Computed values

HF2⁻(aq) cleavage of the Si-C linkage of SiF3-CH=CH2, a cluster representing a low-k film as made or after plasma, associative pathway, 3 additional explicit waters, etchant concentration 1 mol/L / ωB97M-V/SMD//B3LYP-D4 (remark: this method missed its lab check) / free energy of the pre-reaction complex with respect to the isolated reactants at 25 °C 25.1 kJ mol⁻¹ / ΔG of the first intermediate (adduct) vs. separated reactants at 25 °C -8.5 kJ mol⁻¹ / Gibbs energy change from the separated reactants to transition state 2 (formation of the Si–F bond accompanied by hydrogen transfer) at 25 °C 19.1 kJ mol⁻¹ / relative free energy at 25 °C of the adduct formed as the second intermediate, with the sum of the isolated reactants set to zero 9.9 kJ mol⁻¹ / third-transition-state Gibbs energy measured from the separated reactants, for breaking of the Si-C bond and transfer of H, 25 °C 75.7 kJ mol⁻¹ / Gibbs free energy change from the separated reactants to the product complex at 25 °C -134.5 kJ mol⁻¹
Sn(NMe2)4 adsorbed on bare Cu(100), molecular adsorption, coverage 0.99 nm⁻² / r2SCAN+rVV10 (remark: partly dissociated, with a bond stretched by over 18%; at best metastable, as a reacted form is lower in r2SCAN+rVV10) / net atoms-in-molecules (Bader) charge on the adsorbate -0.55 e / adsorption-induced work function change -0.64 eV
amorphous In-Zn-O with In:Zn = 1:1, O atom (bonded to 3 In and 1 Zn; 3.10 Å from the defect) at an O vacancy holding two H (charge +2; as one H on metal and a hydroxyl; the missing O was bonded to 2 In and 2 Zn; nearest metals Zn at 1.9 Å, In at 2.1 Å, Zn at 2.6 Å, In at 3.0 Å and In at 3.6 Å) / r2SCAN (remark: such values missed their lab check; a learned potential made the glass; the sign means little, as η is near 1) / ¹⁷O quadrupolar coupling constant C_Q 3.63 MHz / electric field gradient asymmetry parameter 0.92
NiAl (CsCl prototype) with Al replaced by Mn at the Σ5 [001](210) STGB, 5.45 at/nm² of solute / LDA + Landauer transport (remark: the same calculation in r2SCAN missed its lab check on pure metals' clean boundaries; what a magnetic solute adds depends strongly on the functional; may not be converged) / excess specific resistance relative to the clean boundary 0.255 fΩ m² / resistance–area product (RA) 1.03 fΩ m² / average electron reflection coefficient 51.3 % / Landauer conductance per unit area 0.4986 ×10¹⁵ S/m²
V_O near the interface of an amorphous Al2O3 layer on bixbyite In2O3(001), 3-coordinated site (all Al) in amorphous Al2O3, 4.0 Å away from interface 1 / HISS (remark: one site in one model; one charge is only metastable; the same calculation in HSE06 missed its lab check) / E_V-referenced ε(+1/0) of bixbyite In2O3 3.74 eV
intermediate of the gas-phase ligand exchange Pt(MeCp)(CH3)3 + Al(C2H5)3 → Pt(C2H5)(MeCp)(CH3)2 + Al(C2H5)2(CH3), spin multiplicity 1, containing both the breaking and the forming bonds / ωB97M-V//ωB97X-D3(BJ) (remark: not checked against measurements) / enthalpy change from the free reactants at 298 K 40.2 kJ mol⁻¹
reaction TiCpCl3* → TiCpCl2* + Cl* on Si-terminated C54-TiSi2(111) precovered with 3.3 (Cp) per nm², in-plane cell area 1.82 nm² / harmonic transition-state theory on RPBE//rev-vdW-DF2 (remark: only an estimate, as no saddle converged; may be too fast, as any rise to the separated fragments isn't counted; the reactant is unbound in this method, so this means little) / log10(k_1/s⁻¹), forward step, T = 200 °C 7.5 / log10(k_1/s⁻¹), forward step, T = 300 °C 8.5 / log10(k_1/s⁻¹), forward step, T = 400 °C 9.2
rutile (TiO2), point defect Ga_Ti, spin magnetic moments of 2 and 1 μB in charge states +1 and 0, respectively / HISS (remark: depends on the cell's size; such values missed their lab check) / E_em^vert (e⁻ capture, initial q = +1) 1.76 eV
amorphous mixed oxide of indium, gallium and zinc in the atomic proportions 1:3:2, Zn atom (with a share of the trapped electrons; neighbours O at 1.94, 1.98 and 2.09 Å; nearest metal In at 2.59 Å; 1.91 Å from the defect) at an O vacancy (charge 0; the missing O was bonded to 2 In, 1 Ga and 1 Zn; nearest metals In at 1.8 Å, Zn at 1.9 Å, In at 2.3 Å, Zn at 3.2 Å and Ga at 3.2 Å) / r2SCAN (remark: a learned potential made the glass; includes a lasting rearrangement of the glass) / defect-induced increase in the s-electron population of the atom's sphere 0.09
wurtzite GaN (space group P63mc), Cd on Ga's site next to F on N's site, charge +1, Cs symmetry / HSE06 at r2SCAN's lattice / mean separation of the defect's fluorine atom from 3 neighbouring gallium atoms 2.141 Å
the reaction Rh(CH3)(PF3)2* → Rh(PF3)2* + CH3* on Rh(100) / RPBE//rev-vdW-DF2 (remark: this method puts whole depositions too far uphill; a bond is so stretched that an adsorbate may be little more than its pieces; a ligand is bound by another atom than usual) / ΔE_rxn (species adsorbed separately) 0.15 eV
CH3CH2OH* → CH2CH2OH* + H* on Ru(0001) with 1.3 2,3-dimethylbutadiene molecules per nm² preadsorbed, 1.59 nm² cell, dmbd: 2,3-dimethylbutadiene / harmonic transition-state theory on rev-vdW-DF2 (remark: this method missed its lab check on clean surfaces' barriers; any barrier to entering the layer is left out) / base-10 logarithm of the reaction probability per incident gas molecule at 300 °C, if not blocked by the layer -3.0
vanadium-doped R3m InGaZnO4 with a dopant concentration of 1.4×10²¹ cm⁻³ (11.1% of the gallium sites), crystal with separate Ga and Zn layers, neutral dopants in a periodic supercell, undoped r2SCAN lattice parameters, C_s site symmetry, without SOC / LAK on r2SCAN geometries (remark: not checked against measurements; another form is close in energy, and other methods may prefer it) / E − E_VBM of the second-lowest minority-spin V d level in the conduction band, band average 5.40 eV / lowest energy of the second-lowest minority-spin V-d-like band in the conduction band above the valence band maximum 5.25 eV / top of the second-lowest minority-spin d level of V in the conduction band relative to E_V 5.64 eV / occupied fraction of the second-lowest minority-spin V d-like level in the CB 0.0 % / V share of the second-lowest minority-spin V d level in the conduction band 62 %
reaction CoCl2* → CoCl* + Cl* on Co/Si-terminated CoSi(100) precovered with 8.5 Cl per nm², in-plane cell area 1.17 nm² / optB88-vdW//rev-vdW-DF2 (remark: the same calculation in rev-vdW-DF2 missed its lab check on clean surfaces' barriers; the surface itself rearranges; the layer rearranges into a higher form than its reference, and a lower one may exist; an adsorbed state may be short-lived; the barrier may be too high, as the path starts above the reactants' lowest state; only an estimate, as no saddle converged) / intrinsic activation energy of the surface step, from the adsorbed reactant 1.08 eV
the gas-phase silylation ReCl5 + SiH2Cl2 → Re(SiHCl2)Cl4 + HCl / ωB97X-D3(BJ) / length of the new hydrogen–chlorine bond in the second reaction product 1.28 Å / Mayer bond order of the new H-Cl bond in the second product 0.99
amorphous Ga-Zn-O with Ga:Zn = 5:1, O atom (neighbours Ga at 1.87 Å (which has 4 O), Ga at 1.88 Å (5 O), Ga at 1.98 Å (4 O); 2.66 Å from the defect) at interstitial H (charge -1; as H on metal; nearest metals Ga at 1.5 Å, Ga at 2.4 Å, Ga at 2.6 Å, Ga at 3.0 Å and Ga at 3.1 Å) / LAK ΔSCF on r2SCAN geometries (remark: not checked against measurements; a learned potential made the glass; usually not the lowest form at this charge; without the cell's charged background, about 0.2 eV higher per unit of positive charge) / O 1s binding energy relative to the average for oxygen in the defect-free film -0.60 eV
monoclinic Ga2O3, Mg_Ga–Al_Ga pair, charge +1, spin 1, on the Ga site with 6 O at a mean 2.00 Å and the Ga site with 6 O at a mean 2.00 Å, about C1 symmetry, nucleus: Al with 6 O at 1.88 to 2.00 Å, part of the defect, 4.9 Å from the atom with the most spin / HSE06 (remark: the isotropic part lacks core polarization) / aluminum-27 A-tensor principal value closest to zero -6.80 MHz / intermediate-magnitude principal value of the ²⁷Al hyperfine tensor -8.49 MHz / largest-magnitude principal value of the ²⁷Al hyperfine tensor -8.57 MHz
O vacancy near the interface of SiO2 on the (0001) and (000-1) faces of 4H-SiC, 3.5 Å into the amorphous SiO2 from interface 1, the Si face, (0001), of 4H-SiC against SiO2, total charge 0, reaction: Si-Si + NH3 → Si-NH2 + H-Si / HSE06 (remark: one path at one site in one model; the bonds that change differ from those named; more than one step, with one saddle converged; not checked against measurements) / E_TS − E_IS 3.77 eV / reverse reaction barrier 4.14 eV
near-interface H interstitial in the o-Hf0.5Zr0.5O2(100)/a-Al2O3 stack, 1.4 Å into the orthorhombic Hf0.5Zr0.5O2 from interface 1, bonded to 1 O + 1 Zr at charge +1, bonded to 2 Hf + 1 Zr at charge -2 / HSE06 (remark: one site in one model; shallow levels aren't counted) / q_stable at E_F = E_VBM of orthorhombic Hf0.5Zr0.5O2 1 e / thermodynamically stable charge state at E_F = E_CBM of orthorhombic Hf0.5Zr0.5O2 -1 e
AlN (space group P6_3mc), cleavage through a sheet of interstitial Fe in the (10-10) plane, wurtzite (B4), planar density of Fe: 1.62 at./nm² (1 per 4 planar primitive cells), electrically neutral cell, cut through the 1.79 Å interlayer gap, termination: Al and N on both sides, Fe on the relaxed post-cleavage surface / r2SCAN (remark: may depend on the slab's thickness; may be a surface state) / vacuum-referenced binding energy of the highest occupied state of the Fe-bearing face 4.34 eV
3C-SiC, point defect Mn_Si, 3C polytype, charge -2, spin 5/2, about Td symmetry, nucleus: Si with 4 C at 1.82 to 1.90 Å, 3.08 Å from the atom with the most spin, mean of 12 alike / PBEsol on HSE06 geometries / local spin population from Voronoi analysis 0.031 electrons
ZnO, point defect As_Zn, spin magnetic moments of 0 and 1 μB in charge states +3 and +2, respectively / DD-r2SCAN + one-dimensional multiphonon theory with HSE06 coupling (remark: one charge is never the lowest (negative U); other routes probably dominate; the repulsion is overstated; such values missed their lab check badly, and real capture can be far faster) / direct MPE hole capture cross section at 300 K (initial charge +2) 1.1e-24 cm²
SiH2Cl2 adsorbed on Si-terminated CoSi2(111) precovered with 4.0 (Cp) per nm², 1.49 nm² cell / rev-vdW-DF2 (remark: the layer has a lower arrangement that the search missed) / max. Cl-Si bond length (adsorbate) 2.07 Å / internal Si-H bond length of the adsorbate 1.48 Å
ordered Ga0.875Al0.125As (space group F-43m), point defect Nb_Al, ordered phase of the alloy / DD-RSH-CAM / emission FWHM at 300 K for electron capture in charge state +1 0.19 eV